Simulation summary

| compound | space group | system | method | remark | result |
|---|---|---|---|---|---|
| organosilica glass (SiCOH) with equimolar CH3 and Si (model composition Si22C22O33H66) | - | one Ne atom, lowest-energy site in one cell, centered 2.48 Å from the nearest atom of the pristine glass, shortest contact Ne–H 2.69 Å | r²SCAN on r²SCAN+rVV10 geometries | not checked against measurements; the glass is a bond-switching model | solution energy E_sol (gas-phase reference, negative = bound) -0.05 eV |
| gas-phase ion-pair formation e⁻ + GeH3Ph → GeH3⁻ + Ph⁺ + e⁻ | - | - | r²SCAN-D4//ωB97X-D3(BJ) | not checked against measurements | E_th (thermochemical, 0 K) 10.10 eV |
| Y5Pd2In4 | Pbam | r2SCAN structure, axes c < a < b | r²SCAN with spin–orbit coupling | - | average Fermi velocity 3.86 ×10⁵ m/s |
| unsupported 6-cation-layer Hf0.5Zr0.5O2 (001) slab cleaved from the monoclinic P21/c phase | - | interleaved Hf and Zr planes, each face modified by 2 replacement(s) of one O with 2 F per 27 Å² cell | one-shot HSE06 on r²SCAN+rVV10 orbitals and geometries | this method missed its lab check; the k-mesh can miss a band edge | ionisation energy from the bulk band edge (mean of both faces) 10.16 eV |
| the third transition state in the aqueous cleavage of the Si-O bond of Si(OSiH3)2(OCH3)-OSiH3 (a cluster model of SiO2) by water | - | 3 further explicit waters, in pure water, associative path; at this point: H transfer | ωB97M-V/SMD//B3LYP-D4 | - | WBI(Si–O_leaving) 0.58; IAO-derived charge of the silicon center 1.85 e; partial charge on the leaving oxygen from intrinsic atomic orbital analysis -1.03 e |
| H-terminated Si(001)-(2×1) | - | band of the scissor of GeH2 bonded to two Si (one mode per cell) at the reacting site before the step H* + H* → H2(g) (with one atom from each of two neighbouring top atoms that aren't dimerised (SiH-H and GeH-H); each site atom also has an outer H), 2.4 nm² supercell | r²SCAN+rVV10 | - | harm. freq. 844 cm^-1; harmonic freq. (deuterated, H → D) 601 cm^-1 |
| aqueous oxidation of the Si-Si bond of Si(SiH3)(CH3)(OH)-SiH3 (a cluster model of silicon with carbon) by peracetic acid | - | microsolvated by 3 additional H2O, c(etchant) = 1 mol/L, oxidation in multiple steps | ωB97M-V/SMD//B3LYP-D4 | this method missed its lab check; the change with temperature is unreliable | ΔG‡(80 °C, largest rise from reactants or any earlier minimum) 112.5 kJ/mol; log10 of the Eyring rate constant per bond (s⁻¹) at 80 °C and 1 M etchant -3.8 |
| amorphous In-Ga oxide (In:Ga = 1:2) | - | Ga atom (bonded to 5 O; 3.83 Å from the defect) at an O vacancy holding one H (charge -1; as H on metal; the missing O was bonded to 4 In; nearest metals In at 2.0 Å, In at 2.1 Å, In at 2.2 Å, In at 2.8 Å and Ga at 3.3 Å) | r2SCAN | not checked against measurements; a learned potential made the glass; metals trap two of the electrons, and in HSE06 such forms are almost never as stable as charge +1; without the cell's charged background, about 0.2 eV higher per unit of positive charge; with the core hole its sign may differ | initial-state Ga 1s core-level binding energy shift relative to the Ga average in the defect-free film 0.10 eV; initial-state Ga 1s core-level binding energy shift relative to the same atom in the defect-free structure -0.02 eV |
| TiC | Fm-3m | vacancy-assisted Au migration, substitutional on the C site, paired with V_C | r2SCAN | this method missed its lab check | activation energy of diffusion at a fixed vacancy concentration 3.09 eV |
| H-atom loss on electron ionization of gaseous WO2H (products: WO2⁺ + H + 2 e⁻) | - | - | r²SCAN-D4//ωB97X-D3(BJ) | not checked against measurements | E_th (thermochemical, 0 K) 12.03 eV |
| Nb5Sb4 | I4/m | r2SCAN-relaxed structure | HSE06 + Boltzmann transport with a constant mean free path | the same calculation in r2SCAN missed its lab check | Hall carrier density at 295 K from the absolute value of the average Hall coefficient 0.991 ×10²² cm⁻³; Hall mobility at 295 K divided by the mean free path in nm 2.45 cm²/Vs |
| V–Pb pair (neutral atoms, isolated) | - | lowest electronic state found, interaction energy divided by the bare nuclear Coulomb repulsion | scalar-relativistic r²SCAN | not checked against measurements | Coulomb screening factor for atoms 0.3 Å apart 0.116; Coulomb screening factor for atoms 0.35 Å apart 0.0901; Coulomb screening factor for atoms 0.4 Å apart 0.0704; Coulomb screening factor for atoms 0.45 Å apart 0.0560; Coulomb screening factor for atoms 0.5 Å apart 0.0453; Coulomb screening factor for atoms 0.6 Å apart 0.0301 |
| Si-doped zinc-blende GaN (18.8% of cation sites) with 6.25% compensating cation vacancies | - | 0 GPa, Ga36Si9N48 quasirandom supercell, single configuration | r²SCAN+rVV10 | - | cell volume normalised by the number of cation sites 21.58 Å³ |
| pristine W(100) | - | one impact of a neutral 8 eV He atom, target at 0 K, bombarded at normal incidence, line of incidence 1.16 and 1.63 Å from two W atoms in the top surface plane, depth zero at the highest host atom, negative on the vacuum side | r²SCAN molecular dynamics | one trajectory, not a mean | total kinetic energy of the slab atoms after 0.7 fs 0.00 eV; total kinetic energy of the slab atoms after 4 fs 0.00 eV; total kinetic energy of the slab atoms after 7.4 fs 0.00 eV; total kinetic energy of the slab atoms after 10.9 fs 0.00 eV; total kinetic energy of the slab atoms after 15.9 fs 0.07 eV; total kinetic energy of the slab atoms after 21.1 fs 0.39 eV |
| Y-doped polar orthorhombic (Pca2_1) ZrO2 with Y on 6.25% of cation sites, compensating vacancies on 1.56% and uncompensated vacancies on 1.56% of the O sites | - | 0 GPa, Zr30Y2O62 quasirandom supercell, single configuration | r2SCAN | not checked against measurements | lattice parameter a 5.290 Å; unit-cell dimension along the b axis 5.085 Å; lattice parameter c 5.120 Å |
| TlNa2 | C222_1 | r²SCAN meta-GGA geometry, axes labelled b, c, a from longest to shortest | LAK + Boltzmann transport with a constant mean free path | not checked against measurements | [ρ(B) − ρ(0)]/ρ(0) (orbital, B ⊥ J, mean of three axes, Bλ = 100 T nm) 5.7 %; [ρ(B) − ρ(0)]/ρ(0) (orbital, B ⊥ J, mean of three axes, Bλ = 1000 T nm) 160 %; orbital LMR at B × MFP = 100 T nm (mean of three axes) 2.0 %; orbital LMR at B × MFP = 1000 T nm (mean of three axes) 22 % |
| unsupported 7-cation-layer HfO2 (001) slab cleaved from the monoclinic P21/c phase | - | pristine surface | r²SCAN+rVV10 | not checked against measurements | specific surface energy (mean of both faces) 2.04 J m⁻²; E_rel (reference: bulk monoclinic P21/c) 479.1 meV per cation; absolute value of the vacuum-level discontinuity across the film 0.02 eV |
| Ir | Fm-3m | Zn_Ir | RPBE + defect scattering theory | - | residual resistivity increase per at.% of defects, dilute limit 3.93 μΩ cm per at.% |
| cyclo-[CH2CH2CH2CH2CH] on Si-terminated CoSi2(111) | - | - | rev-vdW-DF2 | - | net charge of the adsorbed species by Bader analysis -0.56 e; change in work function due to adsorption of one adsorbate per 1.12 nm² -0.40 eV; top harmonic vibrational frequency of the adsorbed species 2995 cm^-1 |
| CHC* → CH* + C* on Si-terminated IrSi(011) (b < a < c setting) | - | - | harmonic transition-state theory on RPBE//rev-vdW-DF2 | the barrier may be too low, as DFT didn't follow the whole path | lg(k_fwd/s⁻¹) at 200 °C -11.9; lg(k_fwd/s⁻¹) at 300 °C -7.5; lg(k_fwd/s⁻¹) at 400 °C -4.3; common logarithm of the rate constant of the back reaction in s⁻¹ per site, at 300 °C and unit coverages 5.5 |
| O vacancy in a stack of orthorhombic Hf0.5Zr0.5O2 between W(001) electrodes | - | at interface 2, 1.9 Å away from the last atomic plane of the electrode, bonded to 1×W and 2×Zr, 7.5×10¹³ cm⁻² | PBEsol | one site in one model; not checked against measurements | E_f at the electrode's E_F (O2 molecule reference) 5.31 eV; oxygen scavenging energy of this site, with the O ending as an interstitial in the electrode interior (negative = favorable) 4.72 eV; relocation energy of oxygen from this site to the nearest interface (negative if favorable) 0.47 eV |
| CH3C(O)CHCCH2 on the mixed aluminum/iridium-terminated IrAl (110) surface | - | - | optB88-vdW//rev-vdW-DF2 | the same calculation in rev-vdW-DF2 missed its lab check on binding energies | adsorption free energy in the harmonic approximation at 200 °C and 10 Pa -1.19 eV; adsorption free energy in the harmonic approximation at 300 °C and 10 Pa -0.88 eV; adsorption free energy in the harmonic approximation at 400 °C and 10 Pa -0.57 eV |
| CH3C(CH)NH2* on Co(0001) | - | - | rev-vdW-DF2 | - | shortest interfacial C–Co bond, adsorbate C to surface Co 1.93 Å; shortest interfacial N–Co bond, adsorbate N to surface Co 2.04 Å; d_max(C-C) within the adsorbate 1.51 Å; C-N bond length of the adsorbed species 1.47 Å |
| gaseous Fe(NO)2⁻ | - | doublet, anion of: dinitrosyliron | ωB97X-D3(BJ) | a species has a lower electronic state than the one used; the ion may have a lower form | charge on the Fe atom from Hirshfeld population analysis (HPA) -0.07 e; least positive Hirshfeld charge on one nitrosyl ligand -0.48 e; most positive Hirshfeld charge on one nitrosyl ligand -0.45 e; Hirshfeld spin population on the Fe atom 2.43; lowest Hirshfeld spin population on one nitrosyl ligand -1.48; highest Hirshfeld spin population on one nitrosyl ligand 0.05 |
| layer of adsorbed CN on Si-terminated hexagonal MoSi2(10-11) | - | 1.07 nm² surface supercell | RPBE//rev-vdW-DF2 | not checked against measurements; the surface itself rearranges; may be far too high, as forms that rebuild the surface were set aside | Ē_f per adsorbate (θ = 14.1 nm⁻², zero of energy: CH4(g), NH3(g), H2(g)) 3.35 eV |
| 4H-SiC | - | Co_Si, lowest formation energy configuration for each q | HSE06 | the spin is unsure; not checked against measurements | ε(-/0) − E_v 1.29 eV; d(E_T − E_V)/dp, 0/-1 level 14 meV/GPa; shift per unit pressure of the (0/-1) trap depth measured from the conduction band edge, E_C − E_T -12 meV/GPa |
| Ca/Hf co-doped zinc-blende GaN (8.33% Ca and 8.33% Hf, as fractions of cation sites) | - | 0 GPa, Ga40Ca4Hf4N48 quasirandom supercell, single configuration | LDA | not checked against measurements | relative energy with respect to the wurtzite phase 26.1 meV per formula unit |
| gas-phase dissociative ionization e⁻ + CuCp(CO) → CuCp⁺ + CO + 2 e⁻ | - | - | PBE0-D3(BJ)//ωB97X-D3(BJ) | not checked against measurements | E_th (thermochemical, 0 K) 9.52 eV |
| amorphous TiO2 with 4.1 OH per 100 Å² of surface | - | reaction Ru(cymene)(chd) → Ru(cymene)* + chd (Ru(cymene)(chd) = (1,3-cyclohexadiene)(p-cymene)ruthenium), 10 Pa gas pressure, 1.46 nm² cell | transition-state theory on rev-vdW-DF2//r²SCAN+rVV10 | this method missed its lab check on sticking probabilities; a higher saddle may lie on the way; a lower path may exist; a spin crossing wasn't calculated; one patch of a glass that a learned potential made; the saddle covers only part of the step; with estimated vibrations | log10 of the rate constant from the adsorbed state in s⁻¹ at 250 °C -5.8 |
| O_i in a-In-Zn-O (In:Zn = 2:1) | - | at a site where it rests at charge 0 as a peroxide ion, with O bonded to In at 2.22 Å, In at 2.25 Å, and O bonded to In at 2.22 Å, In at 2.31 Å, Zn at 2.40 Å, Fermi level at the conduction band minimum, against ½O2 | HSE06 | a learned potential made the glass; not checked against measurements, and a related check on crystals missed; one site in one model | formation energy at charge 0 0.74 eV; formation energy at charge -2 -0.41 eV |
| a-Si3N4 slab terminated by NH2 (4.3 nm⁻²) and NH (4.3 nm⁻²) | - | bis(ethylbenzene)molybdenum adsorbed on a full inhibitor layer of acetylacetone (enol) (bound by Hacac + NH2* → C5H7O2* + NH3; 3.4 per nm²), 1.16 nm² surface unit cell | r²SCAN+rVV10 | one patch of a glass that a learned potential made; the slab has a lower form | shortest H–O distance between the molecule and an inhibitor (H in the molecule, O in the inhibitor) 2.27 Å; h(Mo) of the precursor above the uppermost heavy atom of the unperturbed layer 2.4 Å; net molecular charge in the adsorbed state (Bader partitioning) 0.03 e |
| amorphous InGaZnO_x (In/Ga/Zn molar ratio 2/3/1) | - | O atom (bonded to 1 In and 2 Ga; 3.91 Å from the defect) at an O vacancy (charge +2; the missing O was bonded to 1 In and 2 Ga; nearest metals Ga at 2.2 Å, In at 2.3 Å, Ga at 2.4 Å, Ga at 3.4 Å and Zn at 3.5 Å) | r2SCAN | not checked against measurements; a learned potential made the glass; without the cell's charged background, about 0.2 eV higher per unit of positive charge; with the core hole its sign may differ | initial-state O 1s core-level binding energy shift relative to the O average in the defect-free film 0.22 eV; initial-state O 1s core-level binding energy shift relative to the same atom in the defect-free structure 0.39 eV |